With DFT-r2SCAN, we obtain for fcc Au Σ11 (113)[1-10] symmetric tilt grain boundary containing O solute (solute in its most stable interstitial site, area per solute 0.71 nm²) (remark: this method missed its lab check) an energy of the segregated solute minus that of the solute on an interstitial site in bulk Au of -0.32 eV.